First-principles data

Within r2SCAN, GaAl2As2Sb (No. 119) (at 1.5 GPa) is found to have a ΔV/V of -2.122 %.

Within r2SCAN, CaCuC2 (No. 38) is found to have a DOS within ~0.2 eV of E_F of 0.288 states/eV per atom, an average electron speed at the Fermi level of 4.744 10⁵ m/s, a Drude ħω_p (rms average over x, y and z) of 3.849 eV and a direction-averaged resistivity scaling figure of merit (ρ_0λ) of 17.41 10⁻¹⁶ Ω m².

Ag3NbS3Se (No. 160) was studied in PET-OMat-S (machine-learned potential), where its bulk modulus B equals 24 GPa.

Ti3In (No. 123) was studied in PBEsol, where its mean atomic volume equals 18 Å³/atom.

Within PET-OMAD-S (machine-learned potential), Au2Al (No. 11) is found to have a mean atomic volume of 17 Å³/atom.

Within rVV10, ZrSiP2 (No. 6) is found to have a DOS within ~0.2 eV of E_F of 0.045 states/eV per atom.

Within TASK, CaMgS2 (P4/mmm) (+1.2% biaxial strain in the (001) plane) is found to have a computed energy band gap of 4.2 eV.

Within r2SCAN, ordered MgGe0.5Si0.5Sb2 (No. 82) is found to have a hole conductivity effective mass (directional harmonic mean) of 0.170 m_0.

Within HSE06, Ag2NiSnS4 (Fmm2) (remark: doubtful) is found to have a computed energy band gap of 1.4 eV.

Mg2Zn3S5 (Imm2) was studied in LDA (remark: doubtful: it includes the strain energy of another functional's geometry), where its formation energy from the elements equals -1.1 eV per atom.

TaPtCu4 (No. 216) was studied in EAM (force field), where its bulk modulus B equals 183 GPa.

Ba2Sr2ZnAu (P-4m2) was studied in MACE-MPA-0 (machine-learned potential), where its shear modulus (VRH average) equals 7.28 GPa, its E_Hill equals 19.39 GPa, its frequency of the highest optical mode at Γ in the computed cell equals 104.5 cm^-1, its alloy formation enthalpy from the P4/mmm parent compounds Sr4ZnAu and Ba4ZnAu equals 3.012 meV per atom, its isotropic Poisson ratio (VRH) equals 0.332 and its v_L (polycrystal) equals 2.498 km/s.

Within PBEsol, Ti2PtPdGa2 (No. 187) (at 8 GPa) is found to have a mean atomic volume of 14 Å³/atom.

Within TM, CdHg2Zn3S6 (No. 156) is found to have a mean atomic volume of 22 Å³/atom.

Within r2SCAN, TiGeSi2O8 (No. 71) (+1.6% (001) biaxial strain, out-of-plane dimension fixed) is found to have a minimum optical phonon frequency ω_min at the Γ point (imaginary modes negative) of 126.9 cm^-1, a direction-averaged optical dielectric constant of 4.454 and a static refractive index n(0) averaged over directions of 2.111.

CaAuCuSi2 (No. 119) (at the lattice parameters of CaNiCuSi2) was studied in SOGGA11, where its DOS within ~0.2 eV of E_F equals 0.286 states/eV per atom.

YScNi2Al4 (Amm2) was studied in PBEsol, where its minimum optical phonon frequency ω_min at the Γ point (imaginary modes negative) equals 144.6 cm^-1, its dimensionless electron–phonon coupling λ_el-ph equals 0.302 and its mean free path of electrons at 300 K equals 8.012 nm.

Rb3Al2GaBi3H3 (No. 146) (+3% uniaxial deformation along [1-100]) was studied in HSE06, where its minimum optical phonon frequency ω_min at the Γ point (imaginary modes negative) equals 45.78 cm^-1.

cubic antiperovskite Ba3SnN was studied in LAK, where its mean atomic volume equals 35 Å³/atom.

Within r2SCAN, ZrV4Mo (No. 216) is found to have a minimum optical phonon frequency ω_min at the Γ point (imaginary modes negative) of 174.2 cm^-1.

Within HSE06, CdZn5S4Se2 (No. 156) (at 2 GPa) is found to have a computed lowest direct bandgap of 2.592 eV.

Within r2SCAN+D3(BJ), K2MgH3F (No. 71) (-1% biaxial strain parallel to (001)) is found to have a static dielectric constant κ of 6.

AgRhTe2 (No. 166) was studied in MACE-MPA-0 (machine-learned potential), where its shear modulus (VRH average) equals 15.85 GPa, its E_Hill equals 43.84 GPa, its single-crystal elastic constant C11 equals 78.76 GPa, its single-crystal elastic constant C12 equals 39.38 GPa, its single-crystal elastic constant C13 equals 49.10 GPa and its single-crystal elastic constant C33 equals 167.3 GPa.

Within r2SCAN, HgPbSe2 (No. 115) is found to have a frequency of the highest optical mode at Γ in the computed cell of 157.9 cm^-1 and an alloy formation enthalpy from the F-43m parent compounds HgSe and PbSe of 38.16 meV per atom.

ordered Ga0.75Al0.25N (No. 121) was studied in r2SCAN (remark: without LO-TO splitting), where its ω_max(Γ) equals 717 cm^-1.

magnesium metatitanate (No. 12) was studied in r2SCAN, where its Ti-site bond length averaged over the 4 nearest neighbours equals 1.825 Å.

Sn4S5 (I4/m) was studied in PET-OMAD-S (machine-learned potential), where its single-crystal elastic constant C44 equals 12.92 GPa, its isotropic Poisson ratio (VRH) equals 0.325, its v_L (polycrystal) equals 4.004 km/s, its transverse wave speed c_T in a polycrystalline solid equals 2.037 km/s and its Debye temperature (elastic) equals 236.7 K.

TiRuCN (Pmm2) was studied in HSE06, where its DOS within ~0.2 eV of E_F equals 0.334 states/eV per atom and its average electron speed at the Fermi level equals 3.085 10⁵ m/s.

Within MACE-MPA-0 (machine-learned potential), SrMgS2O8 (No. 148) is found to have a shear modulus (VRH average) of 36.06 GPa, an E_Hill of 87.91 GPa, a single-crystal elastic constant C11 of 121.4 GPa, a single-crystal elastic constant C12 of 34.76 GPa, a single-crystal elastic constant C13 of 25.92 GPa and a single-crystal elastic constant C33 of 70.99 GPa.

Within LDA, Li2PbGeS3Se (No. 8) (+2% (010) biaxial strain, out-of-plane dimension fixed) is found to have a strain energy of 5.481 meV per atom and an average in-plane normal stress (+ tensile, − compressive) of 2.022 GPa.

Co2AlGe2 (P-3m1) (+1% biaxial strain in the (0001) plane) was studied in HSEsol+SOC, where its computed energy band gap equals 0.0 eV.

Within PET-OMat-S (machine-learned potential), W5TaN6 (No. 156) is found to have a single-crystal elastic constant C44 of 49.76 GPa, an isotropic Poisson ratio (VRH) of 0.381, a v_L (polycrystal) of 5.398 km/s, a transverse wave speed c_T in a polycrystalline solid of 2.367 km/s and a Debye temperature (elastic) of 346.6 K.